formula	symmetry	method	remark	energy relative to the P2/m structure [meV/atom]
Sb1 Ta5	P-62m	WC	doubtful: it includes the strain energy of another functional's geometry	220.9
Fe3Pt	P4/mmm	MEAM (force field)	-	79.73
As1 Co1 O4	C2/m	LDA (VWN)	doubtful: it includes the strain energy of another functional's geometry	-1.42
S1 Sn1 Te1	R-3m	HSE03+SOC	doubtful: it includes the strain energy of another functional's geometry	52.72